Simulation summary

CdS/GaSb on CdS0.8125Te0.1875(110)
functional: HSE06 with spin–orbit coupling
VBM of CdS relative to GaSb: -2.08 eV
calculated bandgap of CdS: 1.94 eV
calculated bandgap of GaSb: 0.598 eV

PbTi0.75Zr0.25O3/SrTi0.75Zr0.25O3 heterojunction grown on PbTi0.75Zr0.25O3(001)
functional: a dielectric-dependent hybrid with spin–orbit coupling
VBM of PbTi0.75Zr0.25O3 relative to SrTi0.75Zr0.25O3: 1.02 eV
calculated bandgap of PbTi0.75Zr0.25O3: 2.48 eV
calculated bandgap of SrTi0.75Zr0.25O3: 3.67 eV

Ga0.875In0.125N/Ga0.875Al0.125N heterojunction grown on GaN(0001)
functional: HSE06 with spin–orbit coupling
remark: this method failed a lab check: barrier for holes
VBM of Ga0.875In0.125N relative to Ga0.875Al0.125N: 0.242 eV

β-Al0.25In0.5Ga1.25O3/β-Ga1.75In0.25O3 heterojunction grown on β-Ga1.75In0.25O3(010)
functional: a dielectric-dependent hybrid with spin–orbit coupling
remark: this method failed a lab check: barrier for holes
VBM of β-Al0.25In0.5Ga1.25O3 relative to β-Ga1.75In0.25O3: 0.142 eV

BaTiO3/KSb0.5Nb0.5O3 heterojunction grown on KSb0.5Nb0.5O3(001)
functional: a dielectric-dependent hybrid with spin–orbit coupling
VBM of BaTiO3 relative to KSb0.5Nb0.5O3: 0.619 eV
calculated bandgap of BaTiO3: 3.20 eV
calculated bandgap of KSb0.5Nb0.5O3: 4.53 eV

Ge0.96875Si0.03125/MgS heterojunction grown on Ge0.96875Si0.03125(110)
functional: HSE06 with spin–orbit coupling
VBM of Ge0.96875Si0.03125 relative to MgS: 3.32 eV
calculated bandgap of Ge0.96875Si0.03125: 0.745 eV
calculated bandgap of MgS: 4.55 eV

In0.25Ga0.75As0.0625P0.9375/In0.25Al0.75As on In0.125Al0.875As(001)
functional: HSE06 with spin–orbit coupling
VBM of In0.25Ga0.75As0.0625P0.9375 relative to In0.25Al0.75As: 0.0666 eV
calculated bandgap of In0.25Al0.75As: 1.90 eV

In0.8125Ga0.1875As0.625P0.375/In0.4375Al0.5625P0.625Sb0.375 heterojunction grown on GaAs0.125Sb0.875(001)
functional: HSE06 with spin–orbit coupling
VBM of In0.8125Ga0.1875As0.625P0.375 relative to In0.4375Al0.5625P0.625Sb0.375: -0.0878 eV
calculated bandgap of In0.8125Ga0.1875As0.625P0.375: 0.570 eV

In0.0625Al0.4375Ga0.5N/In0.0625Ga0.9375N on GaN(0001)
functional: HSE06 with spin–orbit coupling
remark: this method failed a lab check: barrier for holes
VBM of In0.0625Al0.4375Ga0.5N relative to In0.0625Ga0.9375N: -0.375 eV

Cd0.25Zn0.75O/Mg0.3125Cd0.1875Zn0.5O on In0.3125Ga0.6875N(0001)
functional: HSE06 with spin–orbit coupling
remark: this method failed a lab check: barrier for holes
VBM of Cd0.25Zn0.75O relative to Mg0.3125Cd0.1875Zn0.5O: 0.297 eV

In0.75Ga0.25As0.0625P0.3125Sb0.625/In0.625Ga0.375As0.25Sb0.75 on Al0.75Ga0.25Sb(110)
functional: HSE06 with spin–orbit coupling
VBM of In0.75Ga0.25As0.0625P0.3125Sb0.625 relative to In0.625Ga0.375As0.25Sb0.75: -0.195 eV
calculated bandgap of In0.625Ga0.375As0.25Sb0.75: 0.214 eV

ZnO/Mg0.0625Zn0.9375O on ZnO(10−10)
functional: HSE06 with spin–orbit coupling
remark: this method failed a lab check: barrier for holes
VBM of ZnO relative to Mg0.0625Zn0.9375O: 0.0517 eV

KTaO3/BaTiO3 heterojunction grown on SrZr0.75Hf0.25O3(001)
functional: a dielectric-dependent hybrid with spin–orbit coupling
VBM of KTaO3 relative to BaTiO3: -0.240 eV
calculated bandgap of KTaO3: 3.54 eV
calculated bandgap of BaTiO3: 3.02 eV

LaGaO3/SrSnO3 heterojunction grown on KTaO3(001)
functional: a dielectric-dependent hybrid with spin–orbit coupling
VBM of LaGaO3 relative to SrSnO3: 0.698 eV
calculated bandgap of LaGaO3: 5.46 eV
calculated bandgap of SrSnO3: 4.53 eV

β-Al0.75In0.5Ga0.75O3/β-Ga1.75In0.25O3 heterojunction grown on β-Al0.5Ga1.5O3(010)
functional: a dielectric-dependent hybrid with spin–orbit coupling
remark: this method failed a lab check: barrier for holes
VBM of β-Al0.75In0.5Ga0.75O3 relative to β-Ga1.75In0.25O3: 0.106 eV

Ca0.5Ba0.5ZrO3/La0.5Bi0.5In0.5Y0.5O3 heterojunction grown on Ca0.5Ba0.5ZrO3(001)
functional: a dielectric-dependent hybrid with spin–orbit coupling
VBM of Ca0.5Ba0.5ZrO3 relative to La0.5Bi0.5In0.5Y0.5O3: -1.17 eV
calculated bandgap of Ca0.5Ba0.5ZrO3: 5.56 eV
calculated bandgap of La0.5Bi0.5In0.5Y0.5O3: 4.20 eV